Computed values

We ran GGA-PBEsol on Ru solute at the fcc Ir Σ3 (112)[11̄0] STGB (segregant areal density 1.38 nm^-2) (remark: the same calculation in r2SCAN missed its lab check; the solute's site lies off the boundary plane) and found that its minimum segregation energy over all sites, relative to the most stable bulk Ir site (negative if bound) is 0.01 eV.